DFT results

monoclinic Cd$_{2}$Sr$_{3}$P$_{4}$ in C2/m, no. 12
functional: PBEsol
mean distance from the Cd site to its 4 nearest neighbours: 2.645 Å